{"compound": "S at the Σ13 symmetric tilt grain boundary of fcc Cu with boundary plane (320) and tilt axis [001]", "system": "lowest-energy site, one solute atom per 0.69 nm²", "method": "DFT-r2SCAN", "r_min(S–Cu) measured from the solute [angstrom]": 2.23, "Bader charge on the S solute atom [e]": -0.80, "V_Voronoi of the S solute [Å³]": 11.1}